Computed values

Within optB88-vdW//rev-vdW-DF2, the splitting of SiCl$_2$N(CH$_3$)$_2$* into N(CH$_3$)$_2$* and SiCl$_2$* on the CoSi$_2$(111) surface with silicon as the outermost layer (remark: not checked against measurements) is found to have a Δ$_r$E for separately adsorbed species of 0.43 eV.
Within DD-PBE0, a single Cl-for-O substitution in amorphous-phase InGaZnO$_4$ (O site originally coordinated by three In (2.06, 2.21, 2.24 Å) and one Zn (2.16 Å)) (remark: a learned potential made the glass; not checked against measurements; one site in one model; includes a lasting rearrangement of the glass) is found to have an O-vacancy filling reaction energy vs. ½Cl$_2$ (q$_{empty}$ = 0, q$_{filled}$ = +1, E$_F$ at CBM, favorable below zero) of -0.97 eV and an O-vacancy filling reaction energy vs. ½Cl$_2$ (q$_{empty}$ = +2, q$_{filled}$ = +1, E$_F$ at CBM, favorable below zero) of -2.81 eV.
Within r2SCAN meta-GGA, Ni solute at the Σ5(310)[001] STGB in fcc Rh (Γ = 1/0.91 atoms/nm²) (remark: not checked against measurements) is found to have a free-surface segregation energy, ΔE$_{seg}$^FS, relative to substitutional solute in bulk Rh, for the lowest-energy site on either fracture surface (negative = segregation favored) of -0.41 eV.
The band of the skeletal bend at Al bonded to six O (mixed with the Hf-O stretch of O bonded to three Al and Hf; antisymmetric Al-O stretch of O bonded to three Al and Hf; one mode per cell) at the reacting site after the step HfCl4 → HfCl3* + Cl* on pristine (0001) facet of alpha-Al$_2$O$_3$ (1.4 nm² per periodic cell) was studied in r2SCAN+rVV10 (remark: not checked against measurements; the product may have lower forms), where its infrared band strength per cell for out-of-plane polarisation equals 75 km/mol.
Within r2SCAN meta-GGA, N at the Cu(111)/TaN(0001) coincidence interface with Ta-terminated WC-type TaN (1 solute per 0.66 nm², 4:3 surface unit cell match, twist angle 30°, TaN strain -0.6% and -0.6%) (remark: not checked against measurements; an idealized interface, with no sites tried inside the TaN; the host has moments that may be an artifact; the conductor would break within itself first) is found to have a free-surface segregation energy from an interstitial site in bulk Cu (negative if bound), solute on the TaN fracture surface of -4.79 eV.
A Ga atom (neighbours O at 1.80, 1.83 and 1.90 Å; H at 1.68 Å; nearest metal Zn at 3.16 Å; 1.68 Å from the defect) at an O vacancy holding one H (charge 0; as H on metal; the missing O was bonded to 2 In, 1 Ga and 1 Zn; nearest metals Ga at 2.0 Å, In at 2.1 Å, In at 2.2 Å, Zn at 2.4 Å and In at 3.4 Å) in a-InGaZnO (In:Ga:Zn = 5:1:3) was studied in LAK on r2SCAN geometries (remark: not checked against measurements; a learned potential made the glass; the isotropic part lacks core polarization; this form is never the stable one in HSE06), where its isotropic hyperfine parameter for ⁶⁹Ga equals 97.0 MHz, its principal value of A(⁶⁹Ga) with the smallest magnitude equals 86.0 MHz, its intermediate-magnitude principal value of the ⁶⁹Ga hyperfine tensor equals 87.0 MHz and its principal ⁶⁹Ga hyperfine coupling constant of largest magnitude equals 117 MHz.
Within transition-state theory on optB88-vdW//r2SCAN+rVV10, a full inhibitor layer of pyridine (bound by pyridine → pyridine*) on non-crystalline Ta$_2$O$_5$ with 4.7 surface OH groups per square nanometer (1.27 nm² surface unit cell, packing density 1.6 molecules/nm²) (remark: r2SCAN+rVV10 missed its lab check on layers' densities and losses; one more molecule would fit; one patch of a glass that a learned potential made; the slab has a lower form) is found to have a log10 of the molecular desorption rate constant in s⁻¹ at 150 °C of 2.5, a log10 of the molecular desorption rate constant in s⁻¹ at 250 °C of 5.3, a log10 of the molecular desorption rate constant in s⁻¹ at 350 °C of 7.2 and a log10 of the molecular desorption rate constant in s⁻¹ at 450 °C of 8.5.
Within harmonic transition-state theory on rev-vdW-DF2, CH$_3$CH$_2$CH* → CH$_3$CH$_2$C* + H* on Ir(111) (remark: this method missed its lab check on barriers; the saddle is mainly another motion than the bond's breaking) is found to have a log10 of the forward rate constant in s⁻¹ at 200 °C of 11.9, a log10 of the forward rate constant in s⁻¹ at 300 °C of 12.0, a log10 of the forward rate constant in s⁻¹ at 400 °C of 12.1 and a base-10 logarithm of the per-site reverse rate constant in s⁻¹ at 300 °C and unit coverages of 2.9.
Within r2SCAN meta-GGA, a Zn atom (neighbours O at 1.85, 1.90 and 1.92 Å; nearest metal Zn at 2.72 Å; 1.73 Å from the defect) at an O vacancy (charge +2; the missing O was bonded to 2 In and 2 Zn; nearest metals Zn at 1.7 Å, In at 2.6 Å, Ga at 3.0 Å, Zn at 3.1 Å and Zn at 3.2 Å) in amorphous In-Ga-Zn oxide (In:Ga:Zn = 1:1:2) (remark: such values missed their lab check; a learned potential made the glass; includes a lasting rearrangement of the glass) is found to have a nuclear quadrupole coupling constant C_Q of ⁶⁷Zn of 58.0 MHz and a quadrupolar asymmetry parameter η$_Q$ of 0.24.
Sr on Si's site in β-Si3N4 in P63/m was studied in r2SCAN with HSE06 band edges + a polaron self-interaction correction, where its zero-phonon energy for electron capture at a centre of charge -1 equals 3.14 eV, its Franck-Condon shift d$_{FC}$ for capture of an electron by a center of charge -1 equals 0.85 eV, its avg. phonon energy (e⁻ capture at q = -1) equals 100 meV, its lower bound on the Huang–Rhys factor S for electron capture in charge state -1 equals 8.5, its classical activation energy for non-radiative electron capture by a centre of charge -1 equals 1.56 eV and its luminescence band width at 300 K for capture of an electron by the defect with charge -1 equals 0.70 eV.
Within ωB97X-D3(BJ), gaseous Ta(OEt)2⁻ (triplet, anion of: diethoxotantalum) (remark: a ground state's spin is unsure) is found to have a r(Ta-O) (center to ligand) of 1.922 Å and an angle O-Ta-O of 179 degrees.
Within B2GP-PLYP-D3(BJ)//ωB97X-D3(BJ), the Cl⁻ + Ta channel in DEA to gaseous TaCl (remark: not checked against measurements; a ground state's spin is unsure; spin-contaminated; an atom's spin-orbit lowering may be too small) is found to have a thermochemical threshold at 0 K of 0.75 eV.
Within r2SCAN-D4/SMD//B3LYP-D4 with no outer waters, the aqueous conversion of [Cu(C2F3O2)(H2O)3] (distorted tetrahedral, singlet, ligand bound by 1 carboxyl O) to [Cu(C2F3O2)(H2O)2] (T-shaped, singlet, ligand bound by 1 carboxyl O) (balanced by liquid water; ligand, in any protonation state: trifluoroacetate) (remark: not checked against measurements) is found to have a ΔG⦵ at 25 °C of -6.7 kJ/mol.
CH$_3$NH on Mo(111) was studied in optB88-vdW//rev-vdW-DF2 (remark: the same calculation in rev-vdW-DF2 missed its lab check), where its formation energy E$_f$ with respect to gaseous CH$_4$, NH$_3$ and H$_2$ equals -0.38 eV.
Within r2SCAN+rVV10, tricarbonyl(2,3-dimethylbutadiene)ruthenium adsorbed on a full inhibitor layer of pyridine (bound by pyridine → pyridine*; 2.5 per nm²), less one molecule per cell, on bare Ru(0001) (1.57 nm² cell) is found to have a shortest distance from the molecule's C to the surface's Ru of 1.96 Å, a vertical distance of the precursor's Ru above the undisturbed layer's highest heavy atom of 0.1 Å and a Bader charge of the adsorbate of -1.54 e.
Within binary-encounter-Bethe (BEB) theory on Hartree-Fock orbitals with an ωB97M-V threshold, gaseous CClBr2I (name: dibromochloroiodomethane) (remark: not checked against measurements) is found to have an electron-impact TICS at 70 eV of 17.2 Å², an electron-impact TICS at 100 eV of 16.1 Å², an electron-impact TICS at 200 eV of 12.2 Å², an electron-impact TICS at 500 eV of 6.83 Å² and an electron-impact TICS at 1000 eV of 4.07 Å².
Within r2SCAN+rVV10, Ag(100) slab, initially bare, with Br surface coverage of 0.8 atoms per square nanometre (1.33 nm² slab cell) (remark: from a provisional projection) is found to have a mean ICOHP per Br–Ag bond, added Br with 4 Ag neighbours of -0.65 eV and a mean bromine–silver bond order (ICOBI) for added bromine bound to 4 Ag of 0.11.
Within r2SCAN+rVV10, an inhibitor layer of benzoic acid (bound by PhCOOH + OH* → C7H5O2* + H2O) on methylated amorphous SiO2 (a model of SiOCH), with 2.8 Si-CH3 and 1.4 OH per nm² (1.45 nm² cell) (remark: this method missed its lab check on layers' densities and losses; another form might fill its gaps; one patch of a glass that a learned potential made; the slab may have a lower form; this layer may not form) is found to have a reaction energy per newly adsorbed molecule as the surface density rises from 0 to 0.7 molecules/nm² of -0.11 eV and a reaction energy per newly adsorbed molecule as the surface density rises from 0.7 to 1.4 molecules/nm² of 0.99 eV.
Within HSE06 on r2SCAN geometries, a Ga atom (bonded to 4 O at 1.82 to 1.90 Å) (the highest in coupling of 3 such) in a-InGaZnO (In:Ga:Zn = 1:4:1) (defect-free quenched configuration #1) (remark: such values missed their lab check; a learned potential made the glass) is found to have a ⁷¹Ga quadrupolar coupling constant C_Q of 13.8 MHz.
O$_\text{i}$ in baddeleyite (zirconium dioxide) (most favourable atomic arrangement for each defect charge) was studied in DD-r2SCAN (remark: not checked against measurements), where its lowest principal value of the defect elastic dipole, q = +2, Fermi energy at the valence-band maximum (expansion positive) equals 1.4 eV, its intermediate principal value of the elastic dipole tensor (positive = expansive) for charge state +2, Fermi level at the VBM equals 6.2 eV and its maximum eigenvalue of the elastic dipole tensor P$_{ij}$ for q = +2 and E$_F$ = E$_{VBM}$ (positive = expansive) equals 9.9 eV.
Within r2SCAN meta-GGA, near-interface O vacancy in Si$_4$O$_5$N$_2$/Si(001) (0.3 Å into the amorphous Si4O5N2 from interface 1, total charge 0, reaction: Si-Si + H2O → Si-OH + H-Si) (remark: one path at one site in one model; an end point may not be fully relaxed; more than one step, with one saddle converged; the path dips below its start; the path dips below its end; only H's modes are counted; not checked against measurements) is found to have a zero-point energy contribution to the forward reaction barrier for hydrogen (¹H) of -0.177 eV, a forward-barrier shift from zero-point motion with deuterium of -0.125 eV, a ZPE(transition state) − ZPE(final state) for hydrogen of -0.115 eV, a zero-point contribution to the barrier of the back reaction with deuterium of -0.082 eV, a ZPE(final state) − ZPE(initial state), H isotope of -0.061 eV and a difference in zero-point energy between products and reactants, with deuterium of -0.043 eV.
Within ωB97X-D3(BJ), a gas-phase ligand-exchange intermediate (reactants Co(CH2CHCH2)(CO)3 + AlCl3, products CoCl(CO)3 + Al(CH2CHCH2)Cl2) (singlet, both breaking and forming bonds present) is found to have a Co–C distance (bond broken in the reaction) of 2.12 Å, a Mayer bond order of the Co–C bond broken in the reaction of 0.85, an Al–Cl distance (bond broken in the reaction) of 2.19 Å, a Mayer bond order of the Al–Cl bond broken in the reaction of 0.85, a Co–Cl distance (bond formed in the reaction) of 2.42 Å and a Co-Cl Mayer bond order (bond formed by the reaction) of 0.42.
A Si atom (in C3H7Cl2Si; bonded to C and 2 Cl, and to 2 O of the surface) of the adsorbed product of the step O-H* + Si(nPr)Cl3 → O-Si(nPr)Cl2* + HCl on hydroxylated ($\bar{1}$11) face of monoclinic-phase HfO$_2$ bearing 2.3 terminal and 2.3 bridging OH groups per square nanometer (surface coverage 0.76 nm⁻²) was studied in PBEsol ΔSCF on r2SCAN+rVV10 geometries (remark: its lab check passed, but had no case like this; the product may have lower forms), where its Si 2p3/2 BE (vs. E$_{vac}$ of the adsorbate-free surface, one-point calibration to experiment) equals 106.73 eV.
an isolated neutral Ru–Xe atom pair (for the lowest-energy unrestricted determinant found) was studied in scalar-relativistic r2SCAN, where its excess of α over β electrons at an interatomic distance of 1 Å equals 0.00, its excess of α over β electrons at an interatomic distance of 1.1 Å equals 0.00, its excess of α over β electrons at an interatomic distance of 1.2 Å equals 0.00, its excess of α over β electrons at an interatomic distance of 1.3 Å equals 2, its excess of α over β electrons at an interatomic distance of 1.4 Å equals 2 and its excess of α over β electrons at an interatomic distance of 1.5 Å equals 2.
Within RPBE//rev-vdW-DF2, the (20-21) surface of VSi2 in P6222 (outer planes as cut: VSi2/V/Si2/Si at depths of 0.0/0.6/0.7/1.2 Å) (remark: not checked against measurements) is found to have a surface formation energy of 2.11 J m-2.
Within rev-vdW-DF2, HCHO on W(110) (remark: this method missed its lab check) is found to have an adsorption energy, with more negative values meaning stronger binding of -2.47 eV and a formation energy E$_f$ with respect to gaseous CH$_4$, H$_2$O and H$_2$ of -0.14 eV.
A F$_\text{i}$-B$_\text{C}$ pair in 4H-silicon carbide (4H polytype, charge +1, spin 1/2, on the quasi-cubic site of C, about Cs symmetry, nucleus: C with 4 Si at 1.89 to 1.90 Å, 3.05 Å from the atom with the most spin, mean of 2 alike) was studied in r2SCAN on HSE06 geometries (remark: in a test radical the isotropic part was over 25% off the all-electron value), where its ¹³C Fermi contact term a equals 16.0 MHz and its dipolar ¹³C hyperfine coupling constant T (A∥ = a$_{iso}$ + 2T) equals 5.66 MHz.
Within HSE06 on r2SCAN geometries, a Zn atom (neighbours O at 1.88, 1.93 and 2.04 Å; H at 1.74 Å; nearest metal Zn at 2.96 Å; 1.74 Å from the defect) at interstitial H (charge 0; as H on metal; nearest metals Zn at 1.7 Å, Zn at 1.7 Å, Ga at 2.8 Å, Zn at 2.8 Å and Zn at 3.1 Å) in amorphous In-Ga-Zn oxide (In:Ga:Zn = 1:3:6) (remark: a learned potential made the glass; the structure isn't a minimum in HSE06; the isotropic part lacks core polarization; this form is never the stable one in HSE06) is found to have an isotropic ⁶⁷Zn hyperfine coupling constant of -74.7 MHz, a ⁶⁷Zn hyperfine tensor eigenvalue closest to zero of -62.1 MHz, a ⁶⁷Zn HFC tensor principal value of intermediate magnitude of -69.8 MHz and a principal ⁶⁷Zn hyperfine coupling constant of largest magnitude of -92.2 MHz.
Within harmonic transition-state theory on optB88-vdW//rev-vdW-DF2, the reaction Al(iPr-amd)(CH3)2* → Al(iPr-amd)(CH3)* + CH3* on Al/Co-terminated CoAl(110) (iPr-amd: N,N'-diisopropylacetamidinate) (remark: the same calculation in rev-vdW-DF2 missed its lab check on barriers) is found to have a log10 of the forward rate constant in s⁻¹ at 200 °C of 11.2, a log10 of the forward rate constant in s⁻¹ at 300 °C of 11.4, a log10 of the forward rate constant in s⁻¹ at 400 °C of 11.6, a base-10 logarithm of the per-site reverse rate constant in s⁻¹ at 300 °C and unit coverages of 3.6 and a log10 of the reactive sticking coefficient at 300 °C of 0.0.
a layer of sulfur (7.1 atoms/nm²) sandwiched between two (110) surfaces of C11b-type MoSi$_2$ (lower layer first, close-packed rows parallel) was studied in r2SCAN + Landauer transport (remark: this method missed its lab check on sharp joins of pure metals; an idealized interface; sensitive to the cell, as the crystal has few channels), where its specific resistance equals 9.61 fΩ m², its mean electron reflection probability equals 51.9 % and its Landauer conductance per unit cross-sectional area equals 0.05399 ×10¹⁵ S/m².
Within LAK on r2SCAN geometries, a Ga atom (with a share of the trapped electrons; neighbours O at 1.86, 1.89 and 1.90 Å; nearest metal In at 2.59 Å; 2.46 Å from the defect) at interstitial H (charge -1; as a hydroxyl; nearest metals Ga at 2.5 Å, In at 2.6 Å, In at 2.9 Å, Ga at 3.0 Å and In at 3.1 Å) in amorphous In-Ga-O with In:Ga = 3:1 (remark: such values missed their lab check; a learned potential made the glass; metals trap two of the electrons, and in HSE06 such forms are almost never as stable as charge +1) is found to have a ⁷¹Ga quadrupolar coupling constant C_Q of -15.4 MHz and a quadrupolar asymmetry parameter η$_Q$ of 0.61.
Within rev-vdW-DF2, the reaction AlCpI* → Al(Cp)* + I* on Al-terminated Al3Ta(110) (remark: this method puts whole depositions too far uphill) is found to have a Δ$_r$E for separately adsorbed species of 0.20 eV.